First-principles data

## low-cristobalite SiO2(101) carrying 4.9 single (Q³) SiOH groups per 100 Å², reaction O-W(NtBu)2(NMe2)* + H2O → O-W(NtBu)(NHtBu)(NMe2)(OH)* (addition across a double bond; following O-H* + W(NtBu)2(NMe2)2 → O-W(NtBu)2(NMe2)* + HNMe2; the grafted W is bonded to one O of the surface), periodic cell with a 1.63 nm² cross section
HSE06-D3(BJ)//r2SCAN+rVV10 results
remark: not checked against measurements
barrier height ΔE‡ referenced to the adsorbed reactant state: 0.65 eV
barrier height measured from the separated reactants: -0.09 eV
barrier ΔE‡ to the back reaction: 0.54 eV